formula, symmetry, case, theory, mean nearest-neighbour distance [Å], thickness d from the bottommost to the topmost atom [Å], average interlayer spacing [Å]
magnesium indium selenide (MgIn2Se4), No. 166, "isolated sheet, 2 monolayers", PBE+D3(BJ), 2.583, 23.39, 13.20